First-principles data

Zn4S2SeTe (space group #115) / PBEsol / minimum optical phonon frequency ω_min at the Γ point (imaginary modes negative) 51.67 cm^-1